Computed values

α-Hf₂O(PO₄)₂
functional: r2SCAN meta-GGA
max. phonon frequency: 1265 1/cm
ωLO,max at Γ: 1264 1/cm
arithmetic mean of the phonon frequencies: 482 1/cm
Debye temperature from the first moment of the phonon density of states: 925 K
max. phononic bandgap width: 220 1/cm
ZPE: 89.7 meV/atom

half-Heusler VRuSb [F4̄3m]
functional: r2SCAN meta-GGA
max. phonon frequency: 305 1/cm
ωLO,max at Γ: 305 1/cm
arithmetic mean of the phonon frequencies: 192 1/cm
Debye temperature from the first moment of the phonon density of states: 368 K
max. phononic bandgap width: 0 1/cm
ZPE: 35.7 meV/atom